Computed values

r²SCAN run on CaPdCd in Pnma finished: temperature coefficient of resistivity at 300 K = 0.35 % per K, 77 K resistivity = 2.1 micro-ohm cm, electrical resistivity ρ at 300 K of a 8 nm wire oriented along the most favourable of the three axes = 22 micro-ohm cm, current-weighted electron mean free path at 300 K = 15 nm, Drude relaxation time at 300 K = 20 fs, electronic contribution to the thermal conductivity at 300 K (Wiedemann–Franz law) = 68 W m⁻¹ K⁻¹
r²SCAN run on In₃S₄ in Fd3̄m finished: temperature coefficient of resistivity at 300 K = 0.35 % per K, 77 K resistivity = 28 micro-ohm cm, electrical resistivity ρ at 300 K of a 8 nm wire oriented along the most favourable of the three axes = 170 micro-ohm cm, current-weighted electron mean free path at 300 K = 1.8 nm, Drude relaxation time at 300 K = 2.7 fs, electronic contribution to the thermal conductivity at 300 K (Wiedemann–Franz law) = 5.0 W m⁻¹ K⁻¹
PBEsol + SOC run on W₂N (ditungsten nitride) in P6₃/mmc finished: temperature coefficient of resistivity at 300 K = 0.39 % per K, 77 K resistivity = 3.0 micro-ohm cm, electrical resistivity ρ at 300 K of a 8 nm wire oriented along the most favourable of the three axes = 31 micro-ohm cm, current-weighted electron mean free path at 300 K = 4.6 nm, Drude relaxation time at 300 K = 8.8 fs, electronic contribution to the thermal conductivity at 300 K (Wiedemann–Franz law) = 31 W m⁻¹ K⁻¹
r²SCAN run on LaPtGa6 in P4/mmm finished: temperature coefficient of resistivity at 300 K = 0.35 % per K, 77 K resistivity = 4.1 micro-ohm cm, electrical resistivity ρ at 300 K of a 8 nm wire oriented along the most favourable of the three axes = 35 micro-ohm cm, current-weighted electron mean free path at 300 K = 8.7 nm, Drude relaxation time at 300 K = 9.7 fs, electronic contribution to the thermal conductivity at 300 K (Wiedemann–Franz law) = 33 W m⁻¹ K⁻¹
r²SCAN run on SmPtP in P6̄m2 finished: temperature coefficient of resistivity at 300 K = 0.36 % per K, 77 K resistivity = 6.1 micro-ohm cm, electrical resistivity ρ at 300 K of a 8 nm wire oriented along the most favourable of the three axes = 42 micro-ohm cm, current-weighted electron mean free path at 300 K = 6.0 nm, Drude relaxation time at 300 K = 9.1 fs, electronic contribution to the thermal conductivity at 300 K (Wiedemann–Franz law) = 20 W m⁻¹ K⁻¹
PBEsol + SOC run on La₃Te₂S in P3̄m1 finished: temperature coefficient of resistivity at 300 K = 0.35 % per K, 77 K resistivity = 7.0 micro-ohm cm, electrical resistivity ρ at 300 K of a 8 nm wire oriented along the most favourable of the three axes = 51 micro-ohm cm, current-weighted electron mean free path at 300 K = 5.4 nm, Drude relaxation time at 300 K = 9.9 fs, electronic contribution to the thermal conductivity at 300 K (Wiedemann–Franz law) = 21 W m⁻¹ K⁻¹
PBEsol + SOC run on Bi-IV in Cmce finished: temperature coefficient of resistivity at 300 K = 0.34 % per K, 77 K resistivity = 41 micro-ohm cm, electrical resistivity ρ at 300 K of a 8 nm wire oriented along the most favourable of the three axes = 160 micro-ohm cm, current-weighted electron mean free path at 300 K = 1.3 nm, Drude relaxation time at 300 K = 1.8 fs, electronic contribution to the thermal conductivity at 300 K (Wiedemann–Franz law) = 4.4 W m⁻¹ K⁻¹
PBEsol + SOC run on Sc₃PtAl₃Ge₂ in P6̄2m finished: temperature coefficient of resistivity at 300 K = 0.38 % per K, 77 K resistivity = 6.9 micro-ohm cm, electrical resistivity ρ at 300 K of a 8 nm wire oriented along the most favourable of the three axes = 66 micro-ohm cm, current-weighted electron mean free path at 300 K = 4.7 nm, Drude relaxation time at 300 K = 10 fs, electronic contribution to the thermal conductivity at 300 K (Wiedemann–Franz law) = 14 W m⁻¹ K⁻¹